Calculated properties

Compound	Space group	System	Theory	Remark	Result
fluorinated anatase TiO2(001), with 4.7 terminal F per nm²	-	recoil ejection of TiF from the surface, recoil group: whole TiF, direction: outward normal, Ti-O bonds to surface: 4, depth of group's Ti below highest atom: 1.45 Å, cell: 1.28 nm², temperature: 0 K	r2SCAN+rVV10 on r2SCAN geometries	not checked against measurements	unrelaxed removal energy of neutral TiF (all atoms fixed) 16.89 eV
Ni$_2$Si (dinickel silicide)	Pnma	boron at an interstitial site (B$_{\mathrm{i}}$), another low-lying configuration, boron surrounded by 6 nickel and 3 silicon atoms, 1.30 Å from the nearest silicon position in the pristine host	r²SCAN	-	B LVM energy (lowest of 3 modes, fixed host) 46 meV; B vibrational energy ħω (middle of three modes, frozen host lattice) 71 meV; energy of the highest of the three local vibrational modes of B in a frozen host lattice 90 meV
monoclinic zirconium oxide	P2$_1$/c	yttrium-on-zirconium substitution paired with hydrogen at an interstitial site (Y$_{\mathrm{Zr}}$–H$_{\mathrm{i}}$), energetically preferred configuration in each charge state	HSE	the pair may not be bound; not checked against measurements	formation energy relative to the unstrained crystal at -1.5% hydrostatic volume strain, charge -2, Fermi energy at the valence band edge 243 meV; formation energy relative to the unstrained crystal at +1.5% hydrostatic volume strain, charge -2, Fermi energy at the valence band edge -195 meV; ΔE$_{form}$ (-2% biaxial strain, (001) plane, q = -2, E$_F$ at VBM) 447 meV; ΔE$_{form}$ (+2% biaxial strain, (001) plane, q = -2, E$_F$ at VBM) -370 meV; ΔE$_f$ (q = -2, E$_F$ = E$_{VBM}$) at -1% strain under uniaxial stress along [100] 157 meV; ΔE$_f$ (q = -2, E$_F$ = E$_{VBM}$) at +1% strain under uniaxial stress along [100] -149 meV
AlH$_2$Cl adsorbed on RuAl(110) exposing both Al and Ru atoms	-	-	detailed balance with unit sticking on optB88-vdW//rev-vdW-DF2	the same calculation in rev-vdW-DF2 missed its lab check on binding energies	log10(k$_{des}$/s⁻¹) at 200 °C -22.0; log10(k$_{des}$/s⁻¹) at 300 °C -15.4; log10(k$_{des}$/s⁻¹) at 400 °C -10.8
SiH$_3$Br* dissociation to SiH$_3$* + Br* over Si-terminated HfSi(210) (lattice constants b < c < a)	-	-	optB88-vdW//rev-vdW-DF2	the same calculation in rev-vdW-DF2 missed its lab check; it probably has a faster way to split	barrier height from the adsorbed reactant to the transition state 0.40 eV; energy of the activated complex relative to the reactant in the gas phase -1.27 eV
amorphous oxide of In and Ga in the atomic ratio 1:2	-	Ga atom (bonded to 5 O; 3.92 Å from the defect) (the lower in coupling of 2 such) at an O vacancy holding one H (charge +1; as H on metal; the missing O was bonded to 3 In and 1 Ga; nearest metals Ga at 1.9 Å, In at 2.1 Å, In at 2.3 Å, In at 2.7 Å and In at 3.6 Å)	r²SCAN	such values missed their lab check; a learned potential made the glass; the sign means little, as η is near 1	NQCC C_Q for Ga-71 -22.2 MHz; η$_Q$ 0.99
the product complex of the gas-phase ligand exchange Pt(CH3)2(cod) + Al(N(CH3)2)3 → Pt(N(CH3)2)(CH3)(cod) + Al(N(CH3)2)2(CH3)	-	singlet; cod: 1,5-cyclooctadiene	r2SCAN-D4//ωB97X-D3(BJ)	not checked against measurements	ΔH_298 with respect to the isolated reactants -41.6 kJ/mol
hexagonal gallium mononitride	-	gold at an interstitial site (Au$_{\mathrm{i}}$), defect charge of +1	r²SCAN	-	Ga Bader charge averaged over 2 atoms located 3.2 Å from the center of the defect 1.62 e; net atomic charge from Bader analysis for one Ga atom 3.3 Å from the center of the defect 1.62 e; Ga Bader charge averaged over 2 atoms located 3.4 Å from the center of the defect 1.60 e; net atomic charge from Bader analysis for one Ga atom 3.6 Å from the center of the defect 1.59 e; N Bader charge averaged over 2 atoms located 3.8 Å from the center of the defect -1.59 e; net atomic charge from Bader analysis for one Ga atom 5.1 Å from the center of the defect 1.61 e